First-principles data

Crystal	Space group	Theory	Result
C16H14BrNO2S2	P-1	r2SCAN+rVV10	mean C Bader volume 10.0 Å3; mean H Bader volume 6.4 Å3; mean O Bader volume 13.7 Å3; mean N Bader volume 22.2 Å3; mean S Bader volume 26.1 Å3; mean Br Bader volume 34.1 Å3
Sc$_5$Hf$_2$Zr$_4$	C2/m, monoclinic	DFT (r2SCAN)	mean Sc Bader volume 15.9 Å3; mean Hf Bader volume 33.2 Å3; mean Zr Bader volume 27.8 Å3
YbBr$_2$	Pbca, orthorhombic	r2SCAN+rVV10	mean Yb Bader volume 17.2 Å3; mean Br Bader volume 34.3 Å3
CaPd$_3$In$_6$	P2$_1$/m, monoclinic	DFT (r2SCAN)	mean Ca Bader volume 14.3 Å3; mean Pd Bader volume 22.8 Å3; mean In Bader volume 22.6 Å3
TmTiGe	P4/nmm, tetragonal	DFT (r2SCAN)	mean Tm Bader volume 17.2 Å3; mean Ti Bader volume 14.3 Å3; mean Ge Bader volume 29.3 Å3
CaBi$_2$Cu$_2$O$_4$Se$_2$	I4/mmm, tetragonal	r2SCAN+rVV10	mean Ca Bader volume 11.1 Å3; mean Bi Bader volume 21.4 Å3; mean Cu Bader volume 12.8 Å3; mean O Bader volume 14.0 Å3; mean Se Bader volume 27.0 Å3
Ba3Sr2Ca	Cmmm	DFT (r2SCAN)	mean Ba Bader volume 54.4 Å3; mean Sr Bader volume 58.0 Å3; mean Ca Bader volume 70.8 Å3
HfTiZnAl	P4mm, tetragonal	DFT (r2SCAN)	mean Hf Bader volume 16.9 Å3; mean Ti Bader volume 12.9 Å3; mean Zn Bader volume 18.8 Å3; mean Al Bader volume 19.4 Å3